We ran HSE06 on a defect pair of a C antisite on the Si site and an O-on-C substitution in 4H-silicon carbide (P6₃mc, #186) (in its lowest form at each charge) (remark: not checked against measurements) and found that its (+1/0) CTL above the VBM is 2.47 eV, its pressure coefficient of the (+1/0) charge transition level with respect to the valence band edge is 1 meV/GPa and its d(EC − ET)/dp, +1/0 level is 1 meV/GPa.
We ran DD-r2SCAN on an oxygen divacancy in polar orthorhombic hafnium oxide (Pca2₁, #29) (in its lowest form at each charge) (remark: its two charges lie on unlike sites or axes; not checked against measurements) and found that its (+1/0) CTL above the VBM is 4.41 eV, its pressure coefficient of the (+1/0) charge transition level with respect to the valence band edge is -9 meV/GPa and its d(EC − ET)/dp, +1/0 level is 20 meV/GPa.
We ran r2SCAN with HSE06 band edges on Mn in an interstitial position in α-silicon nitride (remark: a lower state may be missing; less sure for a partly filled d or f shell; an unsure finite-size correction; the host's gap may be too narrow) and found that its (0/-4) CTL above the VBM is 5.35 eV and its (0/-4) CTL below the CBM is 0.78 eV.
When a Zr-on-Al substitution in aluminum nitride (net spin 1 μB at charge 0 and 2 μB at charge -1) is calculated with DD-r2SCAN, the (0/-1) CTL above the VBM is 5.79 eV and the (0/-1) CTL below the CBM is 0.86 eV.
We ran DD-r2SCAN on a defect pair of a Mg-on-Zn substitution and the O vacancy in monoclinic IGZO (P2/m, #10) (with its cations ordered, on the O site with 3 In + 1 Zn neighbours at a mean 2.12 Å, net spin 1 μB at charge +1 and 0 μB at charge 0, in a metastable form at charge 0) (remark: one charge is never the lowest (negative U); the pair isn't bound at some charges) and found that its (+1/0) CTL above the VBM is 3.21 eV and its (+1/0) CTL below the CBM is 0.87 eV.
When In_Se in free-standing monolayer InSe is calculated with dielectric-dependent range-separated hybrid r2SCAN (remark: such values missed their lab check), the (0/-1) CTL above the VBM is 2.28 eV, the (0/-1) CTL below the CBM is 0.90 eV and the vacuum-aligned ε(0/-1) is -4.66 eV.
We ran HSE06 on a Si-on-Zr substitution in monoclinic zirconia (net spin 1 μB at charge +1 and 0 μB at charge 0, in a metastable form at charge 0) (remark: it has rearranged away from the named sites) and found that its (+1/0) CTL above the VBM is 1.04 eV and its (+1/0) CTL below the CBM is 4.25 eV.
When a Sc-on-Al substitution in α-alumina is calculated with DD-RSH-CAM (remark: less sure for a partly filled d or f shell; the host's gap may be too wide), the (0/-1) CTL above the VBM is 8.99 eV, the (0/-1) CTL below the CBM is 0.99 eV, the (-1/-2) CTL above the VBM is 9.62 eV and the (-1/-2) CTL below the CBM is 0.36 eV.
When an adatom of Cu on free-standing monolayer h-BN is calculated with r2SCAN+rVV10+SOC (remark: such values missed their lab check), the (+1/0) CTL above the VBM is 0.71 eV, the vacuum-aligned ε(+1/0) is -5.33 eV, the (0/-1) CTL above the VBM is 4.08 eV and the vacuum-aligned ε(0/-1) is -1.96 eV.
We ran DD-RSH-CAM on a substitutional Ta impurity in silicon (remark: spin-orbit coupling matters here, and is left out; less sure for a partly filled d or f shell) and found that its (+1/0) CTL above the VBM is 0.35 eV, its (+1/0) CTL below the CBM is 0.74 eV, its (0/-1) CTL above the VBM is 0.78 eV and its (0/-1) CTL below the CBM is 0.30 eV. When Si (Fd-3m) is measured, the defect level above the valence band is 0.58 eV (for Ta, donor), the defect level below the conduction band is 0.43 eV (for Ta, donor) and the defect level below the conduction band is 0.22 eV (for Ta, acceptor).
We ran HISS on a Re-on-Si substitution in quartz (silica) (P3₂21, #154) (net spin 4 μB at charge -1 and 3 μB at charge -2, in a metastable form at charge -1) (remark: this method missed its lab check) and found that its (-1/-2) CTL above the VBM is 7.10 eV and its (-1/-2) CTL below the CBM is 1.87 eV.
We ran PBEsol on r2SCAN geometries on an Al atom dissolved interstitially in amorphous Sc₂O₃ (mean over cells' lowest sites) (remark: not checked against measurements; a learned potential made the glass; charge or spin leaves the guest in some cells; a charge between them is left out, as it didn't stay on the guest) and found that its (+3/+1) CTL above the VBM is 3.21 eV.
When Sn_Si in free-standing monolayer WSi₂N₄ is calculated with rev-vdW-DF2 (remark: such values missed their lab check), the (0/-1) CTL above the VBM is 0.58 eV, the (0/-1) CTL below the CBM is 1.50 eV and the vacuum-aligned ε(0/-1) is -4.77 eV.
When interstitial Cu in rhombohedral YOF (R-3m) is calculated with HSE06 (remark: a lower state may be missing; less sure for a partly filled d or f shell; the host's gap may be too narrow; this method missed its lab check), the (+2/+1) CTL above the VBM is 1.70 eV, the (+2/+1) CTL below the CBM is 4.93 eV, the (+1/-1) CTL above the VBM is 5.49 eV and the (+1/-1) CTL below the CBM is 1.14 eV.
We ran PBEsol on r2SCAN geometries on an Cu atom dissolved interstitially in amorphous HfO₂ (mean over cells' lowest sites) (remark: not checked against measurements; a learned potential made the glass) and found that its (+2/+1) CTL above the VBM is 1.02 eV.
When Cu on Y's site in cubic Y2O3 (Ia-3) (in its lowest form at each charge) is calculated with r²SCAN (remark: not checked against measurements), the (-1/-2) CTL above the VBM is 2.69 eV, the pressure coefficient of the (-1/-2) charge transition level with respect to the valence band edge is 49 meV/GPa and the d(EC − ET)/dp, -1/-2 level is -22 meV/GPa.
We ran HSE06 on nitrogen substituting for oxygen in amorphous In₂O₃ (at an O site originally bonded to In at 2.09 Å, In at 2.14 Å, In at 2.21 Å, In at 2.27 Å) (remark: a learned potential made the glass; not checked against measurements, and a related check on crystals missed; one site in one model) and found that its (+1/-1) CTL above the VBM is 1.73 eV.
We ran DD-RSH-CAM on a W-on-B substitution in c-boron phosphide (remark: spin-orbit coupling matters here, and is left out; less sure for a partly filled d or f shell) and found that its (+1/0) CTL above the VBM is 0.84 eV, its (+1/0) CTL below the CBM is 1.11 eV, its (0/-1) CTL above the VBM is 1.46 eV and its (0/-1) CTL below the CBM is 0.49 eV.
We ran dielectric-dependent range-separated hybrid r2SCAN on isolated selenium adatom on an unsupported 2H-MoSe₂ monolayer (remark: the defect holds the carrier little better than the perfect sheet does; a charge is only barely stable; such values missed their lab check) and found that its (0/-1) CTL above the VBM is 2.39 eV, its (0/-1) CTL below the CBM is 0.04 eV and its vacuum-aligned ε(0/-1) is -3.59 eV.
When a Sb-on-S substitution in 2H-molybdenum disulfide is calculated with HSE06 (remark: may be too deep; not checked against measurements), the (0/-1) CTL above the VBM is 0.11 eV and the (0/-1) CTL below the CBM is 1.34 eV.
We ran r2SCAN with HSE06 band edges on Cu on Si's site in Si2ON2 (Cmc21) (remark: less sure for a partly filled d or f shell; an unsure finite-size correction; the host's gap may be too narrow; this method missed its lab check) and found that its (-2/-3) CTL above the VBM is 5.53 eV and its (-2/-3) CTL below the CBM is 1.08 eV.
We ran rev-vdW-DF2 on Cr substituting for W adjacent to V_S in free-standing monolayer 2H-WS₂ (remark: such values missed their lab check) and found that its (-1/-2) CTL above the VBM is 2.75 eV, its (-1/-2) CTL below the CBM is -0.88 eV and its vacuum-aligned ε(-1/-2) is -3.18 eV.
When As on Si's site in HfSiO4 (I41/amd) is calculated with G0W0@r2SCAN + r2SCAN relaxation energies (remark: the host's gap may be too narrow; not converged with the cell's size; not checked against measurements), the (+1/-1) CTL above the VBM is 4.87 eV.
When Ni in an interstitial position in hexagonal lanthanum oxide (P3̄m1, #164) is calculated with r2SCAN with HSE06 band edges (remark: a lower state may be missing; less sure for a partly filled d or f shell; r2SCAN misplaces the host's 4f levels; a charge may not be stable; the host's gap may be too narrow), the (+3/+2) CTL above the VBM is 0.83 eV and the (+3/+2) CTL below the CBM is 4.45 eV.
When a vacancy of Mo beside an adatom of H in free-standing monolayer 2H-MoTe2 is calculated with rev-vdW-DF2 (remark: the same atoms are lower as another defect; such values missed their lab check), the (+1/0) CTL above the VBM is 0.09 eV, the (+1/0) CTL below the CBM is 1.01 eV, the vacuum-aligned ε(+1/0) is -4.99 eV, the (0/-1) CTL above the VBM is 0.68 eV, the (0/-1) CTL below the CBM is 0.43 eV and the vacuum-aligned ε(0/-1) is -4.40 eV.
When Mg in an interstitial position in zinc selenide is calculated with HSE06 + a hydrogenic model with r2SCAN's band mass (remark: a lower state may be missing; the host's gap may be too narrow; this method missed its lab check), the (+2/+1) CTL above the VBM is 2.34 eV, the (+2/+1) CTL below the CBM is 0.08 eV, the (+1/0) CTL above the VBM is 2.40 eV and the (+1/0) CTL below the CBM is 0.02 eV.
When an Sc atom dissolved interstitially in amorphous Si₃N₄ (mean over cells' lowest sites) is calculated with HSE06 on r2SCAN geometries (remark: not checked against measurements; a learned potential made the glass; the guest binds to a flaw of the glass in some cells; charge or spin leaves the guest in some cells), the (+1/0) CTL above the VBM is 2.89 eV.
When a H-on-Sb substitution in gallium antimonide is calculated with r2SCAN+rVV10 with HSE06 band edges (remark: an unsure finite-size correction; a charge may not be stable; spin-orbit coupling matters here, and is left out), the (+2/0) CTL above the VBM is 0.07 eV and the (+2/0) CTL below the CBM is 0.81 eV.
We ran HSE06 on a defect pair of a N-on-O substitution and a Si-on-Ga substitution in beta-gallium oxide (C2/m, #12) (in its lowest form at each charge) (remark: the pair may not be bound; its two charges lie on unlike sites or axes; not checked against measurements) and found that its (+1/0) CTL above the VBM is 1.92 eV, its pressure coefficient of the (+1/0) charge transition level with respect to the valence band edge is -4 meV/GPa and its d(EC − ET)/dp, +1/0 level is 50 meV/GPa.
We ran r2SCAN with HSE06 band edges on Cl in an interstitial position in tetragonal lead titanate (remark: a lower state may be missing; the guest may have taken a host atom's site; the host's gap is unsure; the carriers probably lie mostly on the host's atoms) and found that its (+1/-1) CTL above the VBM is 1.03 eV and its (+1/-1) CTL below the CBM is 2.03 eV.
We ran r2SCAN with HSE06 band edges on Ca on Ti's site in anatase TiO2 (I41/amd) (remark: a charge may not be stable; the host's gap is unsure; the carriers probably lie mostly on the host's atoms) and found that its (+2/-2) CTL above the VBM is 0.97 eV and its (+2/-2) CTL below the CBM is 2.66 eV.
When a Sb-on-Ca substitution in fluorite calcium fluoride is calculated with r2SCAN with HSE06 band edges (remark: an unsure finite-size correction; the host's gap may be too narrow), the (-2/-3) CTL above the VBM is 7.77 eV and the (-2/-3) CTL below the CBM is 1.67 eV.